DFT results

[HISS] Ba6Cu2AuBi3 (Immm): calculated energy band gap = 0.5 eV
[HSE06 hybrid DFT] Ag2HgGeS2Te2 (C2), -4.5% uniaxial deformation along [010], cell otherwise fixed: calculated energy band gap = 0.9 eV
[HSE06 hybrid DFT] InBiTa2O8 (P-1), biaxial ε∥ = +1.6%, (001) plane: maximum distance from Bi to its first-shell neighbors = 3.017 Å, perpendicular strain ε⊥ along the (001) normal = -1.281 %
[DFT (PBEsol)] Nb2Ni3Co (R-3m), under an applied pressure of 5 GPa: volume per atom = 12 A^3/atom
[r2SCAN meta-GGA] Cr3N2 (R-3m): lowest ω_opt(Γ) (< 0 if imaginary) = 138.8 cm^-1
[PET-MAD-S 1.6 (machine-learned potential)] Ti2ZnN (P63/mmc), biaxial ε∥ = +2%, (0001) plane: volume per atom = 13 A^3/atom
[r2SCAN meta-GGA] BaInBO3F2 (P63/m): volumetric mass density = 5.437 g/cc, average nearest-neighbor distance = 1.839 Å, lattice parameter along the a axis = 5.021 Å, length of lattice vector c = 9.762 Å, average In-site bond length (5 nearest neighbors) = 2.091 Å
[r2SCAN meta-GGA] NbSnS2Se2 (P-3m1): calculated energy band gap = 0.0 eV
[PET-OMAD-S+D3(BJ) (machine-learned potential)] Al4SeS3Cl4 (P3m1): G_VRH = 15.11 GPa, Young's modulus (Voigt–Reuss–Hill average) = 38.70 GPa, elastic constant C11 = 83.65 GPa, elastic constant C12 = 26.50 GPa, elastic constant C13 = 8.29 GPa, elastic constant C33 = 38.15 GPa
[r2SCAN meta-GGA] ordered Hg0.5Mg0.5Se (Pmc21), biaxial ε∥ = +1.2%, (001) plane: volume per atom = 28 A^3/atom
[DFT (PBEsol)] InGa2BAs4 (R3m), -2.4% biaxial strain in the (0001) plane: DOS within ~0.2 eV of EF = 0.044 states/eV per atom, total energy per atom referenced to zero strain = 12.10 meV atom⁻¹, average in-plane stress (σxx + σyy)/2 (tensile > 0) = -3.863 GPa
[r2SCAN+SOC] BeZn4Se3Te2 (Imm2), -0.5% uniaxial strain along [010]: volume per atom = 24 A^3/atom
[HSE06 hybrid DFT] Cs2NaAuO (P4/mmm): volumetric mass density = 5.051 g/cc, average nearest-neighbor distance = 2.862 Å, lattice parameter along the a axis = 6.086 Å, length of lattice vector c = 4.453 Å, average Cs-site bond length (2 nearest neighbors) = 3.043 Å
[BLYP] TiMo2Ga9 (Fmmm), constrained to the TiMo2Al9 lattice: calculated energy band gap = 0.0 eV
[r2SCAN+rVV10] CdSnS2 (Amm2): lowest ω_opt(Γ) (< 0 if imaginary) = 44.32 cm^-1
[DFT (PBEsol)] SnGe3Se8 (P-4): θD from elastic constants = 156.6 K
[DFT (PBEsol)] TaPtCuAl (F-43m): lowest ω_opt(Γ) (< 0 if imaginary) = 109.6 cm^-1
[r2SCAN meta-GGA] Ca4SeSF4 (Cmmm): calculated energy band gap = 3.5 eV
[r2SCAN meta-GGA] ZrTaTiSi6 (P2): ΔHf = -0.5 eV per atom
[r2SCAN meta-GGA] ordered Ba2.5Sr0.5OSe2 (C2/m): mh* (harmonic average over directions) = 0.691 m0
[HSE06 hybrid DFT] Rb3Cr3TeS5 (Cm): volumetric mass density = 4.188 g/cc, average nearest-neighbor distance = 2.660 Å, lattice parameter along the a axis = 6.486 Å, lattice constant b = 11.23 Å, length of lattice vector c = 7.921 Å, conventional unit cell angle β = 105.8 °
[DFT (PBEsol)] BaSrCaFeO6 (F-43m): DOS within ~0.2 eV of EF = 0.384 states/eV per atom, spin polarization P close to the Fermi level = -90.24 %, maximum site-projected spin moment = 2.205 Bohr magnetons
[DFT (PBEsol)] CaAl2Te4 (I422) (remark: without LO-TO splitting): highest Γ-point phonon frequency = 341 cm^-1
[DFT (PBEsol)] Ni3Sn-type Ti3In: intrinsic resistivity at 300 K = 70 uOhm cm
[r2SCAN+D3(BJ)] Ba4SbTe2Br (I4/mmm): lowest ω_opt(Γ) (< 0 if imaginary) = 42.91 cm^-1
[r2SCAN meta-GGA] SbRuF6 (R-3): ΔHf = -2.1 eV per atom
[r2SCAN+rVV10] ordered Na1.5Rb0.5AgBi (Pm): me* = 0.16 m0
[MACE-MPA-0+D3(BJ) (machine-learned potential)] SrCaLi2HfSe5 (Cm): ΔHf = -1.6 eV per atom
[DFT (PBEsol)] Pd2Tl3 (P-3m1): incompressibility = 83 GPa
[HSE06 hybrid DFT] AlPSe4 (I-4): calculated direct gap Eg,dir = 2.668 eV
[MS1] BaPdAgGa (R3m): DOS within ~0.2 eV of EF = 0.544 states/eV per atom, mean magnitude of the group velocity on the Fermi surface = 5.738 10⁵ m/s
[HSE12s] CuNO3 (R-3c): calculated energy band gap = 1.8 eV